DFT results

According to r²SCAN ΔSCF on r²SCAN+rVV10 geometries, an O atom (bonded to O, and to Ga of the surface) of intact adsorbed O3 on clean In0.5Ga0.5As(110) surface (adsorbate coverage of 0.69 per nm²) (remark: not checked against measurements; the alloy is an ordered stand-in; at best metastable, as a reacted form is lower; less sure, as electrons probably drifted into a level that the hole pulls down) has a chemical shift ΔE_b of the oxygen 1s binding energy relative to oxygen bonded to oxygen in O3 vapour of -6.08 eV and a screening contribution to the O 1s binding energy shift vs. O bonded to O in gaseous O3 of -3.48 eV.

According to HSE06 ΔSCF on r²SCAN geometries, an O atom (neighbours Ga at 1.85 Å (which has 4 O), In at 2.12 Å (5 O), In at 2.14 Å (7 O)) in amorphous In-Ga oxide (In:Ga = 3:1) (defect-free, quenched sample 5) (remark: not checked against measurements; a learned potential made the glass) has an oxygen 1s core-level binding energy minus its mean value in the film without defects of 0.01 eV.